Simulation summary

r²SCAN on HSE06 geometries run on monoclinic ZrO2 (P21/c), Cl on O's site next to Ga on Zr's site, charge -1, spin 1/2, on the O site with 3 Zr at a mean 2.09 Å, about C1 symmetry, nucleus: Zr with 7 O at 2.05 to 2.30 Å, 3.29 Å from the atom with the most spin (remark: not checked against measurements; this charge is never the stable one) finished: quadrupolar coupling constant of ⁹¹Zr = -21.6 MHz
r²SCAN on HSE06 geometries run on HZO (Pc), complex formed by tantalum replacing hafnium and gallium replacing hafnium, polar orthorhombic phase, Hf and Zr in alternate (001) planes, charge -1, spin 1/2, about C1 symmetry, nucleus: Zr with 7 O at 2.08 to 2.29 Å, 3.39 Å from the atom with the most spin (remark: not checked against measurements) finished: quadrupolar coupling constant of ⁹¹Zr = 27.6 MHz